* LiPt6Pd (P4/mmm), neutral missing lithium atom (VLi), 32-atom cell, from the pure elements: DFT-PBE defect formation enthalpy ΔHf 2.31 eV
* ordered Sn0.125Si0.375Ge0.5 (P-4m2), neutral germanium antisite on the tin site (GeSn), 32-atom cell, from the pure elements: PET-OMat-S (machine-learned potential) defect formation enthalpy ΔHf -0.25 eV
* Ag2AlGaS4 (I-4), neutral aluminum antisite on the gallium site (AlGa), 32-atom cell, from the pure elements: DFT-PBEsol defect formation enthalpy ΔHf -0.97 eV
* pyrite-type nickel diarsenide (Pa-3), neutral missing nickel atom (VNi), 24-atom cell, As-rich: DFT-PBE defect formation enthalpy ΔHf 1.99 eV
* zirconium ditelluride (ZrTe2) (P-3m1), neutral hydrogen interstitial (H_{i}), under -0.75% of biaxial strain in the (0001) plane, 27-atom cell, Zr-rich: PET-MAD-S 1.6 (machine-learned potential) (remark: doubtful: it includes the strain energy of another functional's geometry) defect formation enthalpy ΔHf 0.40 eV
* zirconium trichloride (ZrCl3) (P63/mcm), neutral nitrogen interstitial (N_{i}), 24-atom cell, Cl-rich: PET-OMat-S (machine-learned potential) (remark: doubtful: it includes the strain energy of another functional's geometry) defect formation enthalpy ΔHf 1.85 eV
* Ge2SiC3 (Cm), neutral silicon antisite on the carbon site (SiC) (site 3 of 3), 36-atom cell, from the pure elements: DFT-PBE defect formation enthalpy ΔHf 0.73 eV
* ScAl2N3 (P63mc), neutral N vacancy (next to 4 Al), 48-atom cell, from the pure elements: DFT (r2SCAN) defect formation enthalpy ΔHf 6.02 eV
* beta-copper(I) iodide (P63mc), neutral hydrogen interstitial (H_{i}), 36-atom cell, I-rich: PBE+D3(BJ) (remark: doubtful: it includes the strain energy of another functional's geometry) defect formation enthalpy ΔHf 0.78 eV
* ordered Ge0.25Si0.75O2 (P2/m), neutral missing germanium atom (VGe), 48-atom cell, from the pure elements: MACE-MPA-0 (machine-learned potential) defect formation enthalpy ΔHf 9.91 eV
* Si3Sn (P-4m2), neutral Sn vacancy, under +1.6% of biaxial strain in the (001) plane, 32-atom cell, Si-rich: MACE-MPA-0 (machine-learned potential) defect formation enthalpy ΔHf 2.81 eV
* Ga2AlAs3 (P3m1), neutral aluminum antisite on the gallium site (AlGa) (site 2 of 2), 24-atom cell, from the pure elements: revPBE (remark: doubtful: it includes the strain energy of another functional's geometry) defect formation enthalpy ΔHf -0.29 eV
* Cd3S2Se (P3m1), neutral native cadmium interstitial (Cd_{i}), 36-atom cell, from the pure elements: DFT-PBEsol (remark: doubtful: it includes the strain energy of another functional's geometry) defect formation enthalpy ΔHf 1.48 eV
* ZrSi5N8 (I-4), neutral native nitrogen interstitial (N_{i}), 28-atom cell, from the pure elements: SevenNet-l3i5 (machine-learned potential) defect formation enthalpy ΔHf 2.33 eV
* WMo3S8 (Pmm2), neutral S vacancy (site 4 of 4), 24-atom cell, from the pure elements: r2SCAN+D3(BJ) defect formation enthalpy ΔHf 3.40 eV
* ScSbSeTe2 (R3m), neutral missing tellurium atom (VTe) (next to 3 Sc), under -1% of biaxial strain in the (0001) plane (on the ordered crystal's own axes), 35-atom cell, from the pure elements: DFT (LDA) (remark: doubtful: it includes the strain energy of another functional's geometry) defect formation enthalpy ΔHf 2.70 eV